Computed values

Ba2CaNpS6 (#14) by DFT-HSE06 -> calculated least direct gap 1.67 eV
SrPr2Sc2O7 (I4/mmm) by GW (G₀W₀@r2SCAN) (remark: 4f levels left out) -> calculated least direct gap 5.80 eV, quasiparticle weight at valence top 0.76, quasiparticle weight at conduction bottom 0.84
BaGa2Se4 (#97) by r2SCAN+rVV10 -> calculated least direct gap 2.46 eV
Cu2LaO4 (#15) by DFT-r2SCAN -> calculated least direct gap 0.48 eV
ClNaO2 (#15) by DFT-HSE06 -> calculated least direct gap 4.30 eV, calculated band gap with spin-orbit coupling 4.30 eV
CuInTe4Y2 (#63) by DFT-HSE06 -> calculated least direct gap 1.20 eV, calculated band gap with spin-orbit coupling 0.73 eV, calculated least direct gap with spin-orbit coupling 1.12 eV
K2SiSe3 (C2/m) by DFT-HSE06 -> calculated least direct gap 2.90 eV, calculated band gap with spin-orbit coupling 2.76 eV
Tl2InSbBr6 (R3) by DFT-HSE06 -> calculated least direct gap 2.46 eV, calculated band gap with spin-orbit coupling 2.09 eV, calculated least direct gap with spin-orbit coupling 2.13 eV